{"compound": "ordered Zn0.5Cd0.5Se0.5Te0.5", "space_group": "#25", "system": "1/1 superlattice", "method": "WC", "orientationally averaged effective hole mass (harmonic average) [m_0]": 0.138}